Calculated properties

V_O + H near the interface of o-Hf0.5Zr0.5O2(100) on amorphous SiO2, in orthorhombic Hf0.5Zr0.5O2, 1.8 Å from interface 1
functional: DFT-HSE06
remark: one site in one model; not checked against measurements
binding energy (positive if bound) relative to interstitial H 6.2 Å into the orthorhombic Hf0.5Zr0.5O2 (Fermi level at the CBM of orthorhombic Hf0.5Zr0.5O2): 0.11 eV